With GGA-PBEsol, we obtain for the band of the rock of SiH2 bonded to two Si (one mode per cell) at the reacting site before the step Cl* + H* → HCl(g) (with both atoms from the first of two neighbouring top atoms that aren't dimerised (SiH-Cl and SiH-H); each site atom also has an outer H) on otherwise H-covered Si(001)-2×1 (2.4 nm² cell) (remark: not checked against measurements; less sure, as it couples to atoms that were held; rough, from few k-points) an infrared band strength per cell, summed over the two in-plane axes of 15 km/mol.
With GGA-PBEsol, we obtain for the band of the twist of CH2 bonded to two C (mixed with the rock of CH3 bonded to C; bend of CH bonded to two C and Ru; one mode per cell) at the reacting site after the step O-H* + Ru(EtCp)(dmpd) → O-Ru(EtCp)* + Hdmpd (dmpd = 2,4-dimethylpentadienyl) on α-cristobalite SiO2(101) with 4.9 single silanols per nm² (1.6 nm² cell) (remark: not checked against measurements; the product may have lower forms; rough, from few k-points) an infrared band strength per cell, summed over the two in-plane axes of 3.0 km/mol.